At the GGA-PBEsol level, orthorhombic MnNi4Al6 (Immm, no. 71) shows a magnetic moment per atom of 0.00 μ_B/atom.
According to r²SCAN, trigonal Sr3WCr2MnCu2 (P3m1, no. 156) (remark: the magnetic order is undecided) has a magnetic moment per atom of 0.18 μ_B/atom.
According to r2SCAN+U, monoclinic NiMn2O4 (Cm, no. 8) has a magnetic moment per atom of 0.86 μ_B/atom. As measured, NiMn2O4 (phase not stated) has a saturation moment per atom of 0.05 μB (4.2 K, cation distribution parameter y = 0.74).
According to r2SCAN+rVV10, monoclinic Gd2RuO5 (C2/m, no. 12) (remark: the magnetic order is undecided) has a magnetic moment per atom of 0.00 μ_B/atom.
According to r²SCAN, monoclinic YAl3O6 (Pc, no. 7) has a magnetic moment per atom of 0.00 μ_B/atom.
According to r2SCAN+rVV10, orthorhombic Na4AlNH4 (Imm2, no. 44) has a magnetic moment per atom of 0.00 μ_B/atom.
At the r2SCAN+U+rVV10 level, Fr4MnCl6 (I4/mmm) shows a magnetic moment per atom of 0.00 μ_B/atom.
At the r²SCAN level, monoclinic La2YRhO6 (P2_1/m, no. 11) shows a magnetic moment per atom of 0.00 μ_B/atom.
At the r2SCAN+U level, monoclinic Zn2Co2FeO5 (C2, no. 5) shows a magnetic moment per atom of 0.20 μ_B/atom.
According to r²SCAN, Sr2CdPb (Fm-3m) has a magnetic moment per atom of 0.00 μ_B/atom.
At the r²SCAN level, orthorhombic BaYZrPdAu (Cmcm, no. 63) shows a magnetic moment per atom of 0.00 μ_B/atom.
At the r²SCAN level, orthorhombic Sr3SnOSe4 (Pna2_1, no. 33) shows a magnetic moment per atom of 0.00 μ_B/atom.
At the r2SCAN+rVV10 level, orthorhombic Sn3Sb2Te6 (Cmcm, no. 63) shows a magnetic moment per atom of 0.00 μ_B/atom.
At the r2SCAN+rVV10 level, monoclinic Zn3CoTe5 (P2_1, no. 4) (remark: the magnetic order is undecided) shows a magnetic moment per atom of 0.11 μ_B/atom.
According to HSE06, tetragonal ordered Mg0.5Zn0.5Te (P-4m2, no. 115) has a magnetic moment per atom of 0.00 μ_B/atom.
At the r²SCAN level, trigonal MgTiWO6 (P3, no. 143) shows a magnetic moment per atom of 0.00 μ_B/atom.